## La2Ir3CuGa4 in P-4m2, -1% (110) biaxial strain
HSE06 hybrid DFT results
volume: 18.9 Å³/atom